Simulation summary

Ca2MnZnO6 in P4/mmm | PET-OMat-S (machine-learned potential) (remark: without LO-TO splitting) | highest-frequency Γ mode without LO–TO splitting 692 cm^-1
Co2ZnSn in P4/mmm, spins alternating (110) planes | DFT (PBEsol) | total magnetic moment per atom 0.00 μ_B/atom